First-principles data

HSE06 on r²SCAN+rVV10 geometries predicts that a single CuInP2S6-type layer of CuInP2Se6 (at -2% biaxial strain, uniform polarization reversal at fixed lattice) (remark: not checked against measurements; rough at this method's coarser settings; not at this method's own saddle) has an Eb for polarization reversal of 76.36 meV per 10-atom cell. GGA-PBEsol predicts that a single CuInP2S6-type layer of CuGaP2Se6 (uniform polarization reversal at fixed lattice) (remark: not checked against measurements) has an Eb for polarization reversal of 31.26 meV per 10-atom cell.